Calculated properties

Within r²SCAN with spin–orbit coupling, monoclinic CaLaGa$_3$O$_7$ (P2$_1$) is found to have a spin-orbit-induced spin splitting in the valence band of 6 meV, a linear spin-splitting coefficient for holes of 0.08 eV Å and a conduction-band spin splitting Δ$_c$ of 0.00 meV.
tetragonal Pt$_5$InBi (P4/mmm) was studied in r2SCAN, where its Pt 5d contribution to N(E$_F$) in states per eV per Pt atom equals 0.30, its In 5s contribution to N(E$_F$) in states per eV per In atom equals 0.029, its In 5p contribution to N(E$_F$) in states per eV per In atom equals 0.20, its Bi 6s contribution to N(E$_F$) in states per eV per Bi atom equals 0.094 and its Bi 6p contribution to N(E$_F$) in states per eV per Bi atom equals 0.15.
Within r²SCAN+rVV10, monoclinic K$_2$Sc$_2$NpS$_6$ (C2/m) is found to have a magnitude of C$_Q$(Sc) of 2.37 MHz and a highest-frequency Sc NQR line of 0.501 MHz.
Within r2SCAN, tetragonal ordered Ba$_{0.75}$Sr$_{0.1875}$Ca$_{0.0625}$ (P4/mmm) is found to have a net magnetic moment μ of 0.05 Bohr magnetons per atom.
Within r²SCAN shifted to the HSE06 gap, InF2 (C2/c) is found to have a calculated absorption edge offset above E$_g$ of 1.04 eV, a lowest photon energy with direct absorption coefficient α$_{dir}$ ≥ 10 μm⁻¹ of 3.99 eV, an absorption coefficient at 589 nm from direct transitions of 0.079 per μm and a maximum theoretical PV efficiency for a 0.5-micrometer-thick absorber (direct absorption only) of 6.6 %.
Within r2SCAN, tetragonal Sc$_4$Au$_2$O (I4/mmm) is found to have an elastic constant C$_{11}$ of 135 GPa, an elastic constant C$_{12}$ of 114 GPa, an elastic constant C$_{13}$ of 83.9 GPa, an elastic constant C$_{33}$ of 160 GPa, an elastic constant C$_{44}$ of 12.8 GPa and an elastic constant C$_{66}$ of 68.6 GPa.
monoclinic RhTi$_6$S$_{12}$ (C2/m) was studied in r2SCAN, where its average Bader volume of Rh equals 14.6 Å3, its average Bader volume of Ti equals 8.8 Å3 and its average Bader volume of S equals 23.3 Å3.
Within r²SCAN with spin–orbit coupling, triclinic CuSbS$_2$ (P$\bar{1}$) is found to have a spin-orbit-induced spin splitting in the valence band of 0.00 meV, a linear spin-splitting coefficient for holes of 0.00 eV Å, a conduction-band spin splitting Δ$_c$ of 0.00 meV and a spin-splitting parameter α of the conduction band of 0.00 eV Å.